We ran ωB97M-V//r2SCAN+rVV10 on the reaction O-[C6H15Si]* + HfCp(NMe2)3 → O-Hf(C5H5)(NMe2)2* + [C6H15Si]NMe2 (HfCp(NMe2)3 = (cyclopentadienyl)tris(dimethylamido)hafnium) at a full inhibitor layer of butyl(dimethylamino)dimethylsilane (bound by SiMe2(nBu)(NMe2) + H* → SiC6H15* + C2H7N; 2.1 per nm²) on a-SiO2 with an OH site density of 4.1 sites/nm² (1.45 nm² periodic slab model) (remark: not checked against measurements; a higher saddle may lie on the way; from a constrained structure, not a true saddle; one patch of a glass that a learned potential made; the slab has a lower form) and found that its TS energy relative to separated reactants is 2.01 eV and its activation barrier relative to the adsorbed state is 2.92 eV.